formula & space group & functional & result \\
\hline
ZnSiAsP & I212121, no. 24 & at 0 K, r2SCAN+rVV10 & max. clamped EO coefficient r_ij 2.67 pm/V; maximum clamped electro-optic figure of merit n³r 86.3 pm/V; maximum clamped electro-optic figure of merit n³r/ε (ε along the field) 7.31 pm/V \\
lithium pyrosilicate & P-421m, no. 113 & at 0 K, r2SCAN & max. clamped EO coefficient r_ij 0.11 pm/V; maximum clamped n³r/ε (ε along the applied field) 0.06 pm/V; clamped (n³r)_max 0.452 pm/V \\